Simulation summary

| formula | system | method | remark | bond length Cl-V [Å] | shortest hydrogen-bond length from H to its acceptor (accepted from O) [Å] | height above the adsorbate-free surface's top heavy atom [Å] |
|---|---|---|---|---|---|---|
| (101) surface of α-cristobalite SiO2 with a single-silanol density of 4.9 nm⁻² | Cl atom (in Cl3HOV; bonded to V; accepting 2 H bonds from O) of the adsorbed product of the step O-H* + VOCl3 → O-VCl3(OH)*, coverage 0.61 per nm² | r2SCAN+rVV10 | the product may have lower forms | 2.50 | 2.13 | 1.5 |